{"compound": "the reaction Mo(C6H6)(CO)3(g) + 3 N2O(g) → Mo(s) + C6H6(g) + 3 CO2(g) + 3 N2(g)", "method": "rev-vdW-DF2", "remark": "this method missed its lab check, putting depositions too far uphill", "reaction energy without zero-point or thermal corrections [eV]": -8.08, "reaction free energy at 200 °C with each gas at 1 bar [eV]": -10.09, "reaction free energy at 300 °C with each gas at 1 bar [eV]": -10.48, "reaction free energy at 400 °C with each gas at 1 bar [eV]": -10.87}
{"compound": "reaction Ru(chd)(CO)3(g) → Ru(s) + C6H6(g) + 3 CO(g) + H2(g)", "system": "chd: 1,3-cyclohexadiene", "method": "r2SCAN+rVV10//rev-vdW-DF2", "remark": "this method missed its lab check, putting depositions too far uphill", "reaction energy without zero-point or thermal corrections [eV]": 2.89, "reaction free energy at 200 °C with each gas at 1 bar [eV]": -0.15, "reaction free energy at 300 °C with each gas at 1 bar [eV]": -0.70, "reaction free energy at 400 °C with each gas at 1 bar [eV]": -1.25}
{"compound": "reaction Rh(EtCp)(chd)(g) + 13 O2(g) → Rh(s) + 13 CO2(g) + 17/2 H2(g)", "system": "chd: 1,3-cyclohexadiene", "method": "optB88-vdW//rev-vdW-DF2", "remark": "this method missed its lab check, putting depositions too far uphill", "reaction energy without zero-point or thermal corrections [eV]": -51.39, "reaction free energy at 200 °C with each gas at 1 bar [eV]": -56.64, "reaction free energy at 300 °C with each gas at 1 bar [eV]": -57.49, "reaction free energy at 400 °C with each gas at 1 bar [eV]": -58.37}